Computed values

amorphous In-Ga-Zn oxide (In:Ga:Zn = 2:3:1), Ga atom (bonded to 4 O at 1.83 to 1.88 Å) (the 5th highest in coupling of 5 such), defect-free, quenched sample 3 by LAK on r²SCAN geometries (remark: such values missed their lab check; a learned potential made the glass) -> nuclear quadrupole coupling constant C_Q of ⁷¹Ga -11.3 MHz
elementary step SiCl(ads) + H(ads) → HCl(ads) + Si(ads) on Co(0001) by r²SCAN+rVV10//rev-vdW-DF2 (remark: the same calculation in rev-vdW-DF2 missed its lab check; the path's real top is probably higher; only an estimate, as no saddle converged) -> ETS − EIS, with the reactants adsorbed separately as the initial state 1.95 eV
barium stannate (BaSnO3) [Pm-3m, no. 221], brittle cleavage parallel to the (110) crystallographic plane, cubic perovskite, a cut that splits one atomic plane's atoms between the two sides, O outermost on both sides by r2SCAN (remark: not checked against measurements; may depend on the slab's thickness) -> relaxed cleavage energy (sum over both faces, 1×1 cell) 2.88 J m⁻²
Al at the coincidence interface of Mo(110) with two sheets of graphene, one solute atom per 1.12 nm², matched at 16:22 surface cells, rotated by 6.2°, graphene strained by -0.1% and -2.6% by RPBE+D4 (remark: not checked against measurements; an idealized interface, with no sites tried inside the graphene; its dispersion energy is unsure; its electronic state is unsure) -> E_seg at the most favorable segregation site, relative to a substitutional site in bulk Mo (negative if bound) -0.58 eV